First-principles data

crystal; symmetry; system; method; remark; result
GaAlN2; R-3m; +1.5% shear strain between [0001] and [1-100]; MACE-MPA-0 (machine-learned potential); -; "energy relative to the unstrained cell 0.657 meV/atom; shear stress 1.553 GPa"
P3 Pb1 Sb1 Sn2 Zn1; P1, No. 1; +1% biaxial strain in the (100) plane, other dimensions held; PBEsol; without LO-TO splitting; highest zone-center phonon 322 cm-1
H6O2ICl; R3m; -2% biaxial strain in the (0001) plane; r²SCAN+D3(BJ); -; volume 14 Å³/atom
Co1 S6 V2; C2/m, No. 12; -; MVS; -; magnetic moment 0.1 μB/atom
Cr1 Ni5; Cmmm, No. 65; -; LDA; -; magnetic moment 0.0 μB/atom
Ag1 Cl6 Cs1 Sn1; P312, No. 149; +2.25% shear strain between [11-20] and [1-100]; LDA; -; "energy relative to the unstrained cell 0.165 meV/atom; shear stress 0.076 GPa"
Ag1 Br6 I1; Fm-3m, No. 225; -; LDA; -; bulk modulus 30 GPa
quaternary Heusler CrFeCoGa; -; -; PET-OMat-S (machine-learned potential); -; "longitudinal speed of sound in a polycrystal 5.498 km/s; transverse speed of sound in a polycrystal 2.961 km/s; elastic Debye temperature 425.9 K"
CrCdInF6; P312; -; MS-PBEl; -; "hole mass (harmonic mean over directions) 2.233 m_e; largest spin moment on one atom 2.867 μB"
Hg1 Na2 P2 Rb2; R-3m, No. 166; -; PBEsol; -; "shear modulus (Hill average) 4.93 GPa; Young's modulus (Hill average) 13.57 GPa; elastic constant C11 29.31 GPa; elastic constant C12 9.99 GPa; elastic constant C13 11.79 GPa"
HfTiNiW3; R3m; -; PBEsol; -; volume 16 Å³/atom
RbTaSCl4; C2; +2% biaxial strain in the (010) plane, other dimensions held; PBEsol; -; "energy relative to the unstrained cell 1.449 meV/atom; mean in-plane stress, positive in tension 0.389 GPa"
Ta4C2SiGe; P-6m2; -; HSE06; without LO-TO splitting; highest zone-center phonon 660 cm-1
B2 Ba1 O6 Sr1 Zn1; Cm, No. 8; -; PBEsol; -; static dielectric constant 15
F1 H1 O1 Zn1; Pnma, No. 62; +3% shear strain between [100] and [010]; HSE06; -; "calculated smallest direct gap 4.766 eV; energy relative to the unstrained cell 0.869 meV/atom; shear stress 0.972 GPa"
Ba2 Ir1 Ni1 O6; Fm-3m, No. 225; -; SevenNet-0 (machine-learned potential); -; "shear modulus (Hill average) 44.12 GPa; Young's modulus (Hill average) 117.1 GPa; Poisson's ratio (Hill average) 0.327; longitudinal speed of sound in a polycrystal 4.766 km/s; transverse speed of sound in a polycrystal 2.418 km/s; elastic Debye temperature 337.4 K"
Cu1 Mo1 Ti1; P4/nmm, No. 129; +1.5% biaxial strain in the (100) plane; PET-MAD-S 1.6 (machine-learned potential); -; volume 15 Å³/atom
Al1 C1 Zr3; Pm-3m, No. 221; -; HISS; -; volume 18 Å³/atom
LiZrRuSb; F-43m; -; vdW-DF-cx; -; formation energy -0.6 eV/atom
CoPdGe2Si2; R-3m; -; PBEsol; without LO-TO splitting; highest zone-center phonon 316 cm-1
F6 K1 Ta1; R-3, No. 148; -; rev-vdW-DF2; -; formation energy -3.3 eV/atom
C2 Ta3; R-3c, No. 167; -; PBEsol; -; bulk modulus 299 GPa
Lu1 O8 Ta2 Y1; P2, No. 3; -; PBEsol; -; calculated band gap 4.0 eV
D022 TiAl₃; -; -; rev-vdW-DF2; -; "density of states within about 0.2 eV of the Fermi level 0.443 states/eV per atom; mean Fermi velocity 4.599 10⁵ m/s"